Computed values

1. orthorhombic ErIrGa [Pnma]: DFT (r2SCAN) shear modulus 38 GPa, E-modulus 103 GPa
2. orthorhombic Ag3PS4 [Pmn21]: r2SCAN+rVV10 shear modulus 14 GPa, E-modulus 40 GPa
3. tetragonal Ca2Ni6As5 [I4/mmm]: DFT (r2SCAN) shear modulus 45 GPa, E-modulus 118 GPa
4. MgPtAl2 [Cmcm]: DFT (r2SCAN) shear modulus 47 GPa, E-modulus 124 GPa
5. rhombohedral Ca3IrO6 [R-3]: DFT (r2SCAN) shear modulus 48 GPa, E-modulus 125 GPa
6. orthorhombic Mn2B3 [Cmcm], NM calculation: DFT (r2SCAN) shear modulus 138 GPa, E-modulus 361 GPa
7. orthorhombic Zr3Fe2Si3 [Cmcm]: DFT (r2SCAN) shear modulus 95 GPa, E-modulus 234 GPa
8. monoclinic Ag5GeO4 [P21/c]: DFT (r2SCAN) shear modulus 23 GPa, E-modulus 64 GPa
9. monoclinic SnS3 [P21/m]: r2SCAN+rVV10 shear modulus 14 GPa, E-modulus 34 GPa
10. Ti2GaAl [P4/mmm]: DFT (r2SCAN) shear modulus 80 GPa, E-modulus 198 GPa
11. tetragonal LiRh3Zn4 [I4/mmm]: DFT (r2SCAN) shear modulus 69 GPa, E-modulus 179 GPa
12. Cu8Cd3ZrSn4Te8Se8 [Imm2]: r2SCAN+rVV10 shear modulus 15 GPa, E-modulus 40 GPa